We ran OFR2 on a neutral tantalum antisite on the chromium site (TaCr) in TaMo$_2$CrN$_2$ (space group P4mm, tetragonal) (relative to the pure elements, supercell of 24 atoms) (remark: doubtful: it includes the strain energy of another functional's geometry) and found that its defect formation energy is -1.6 eV.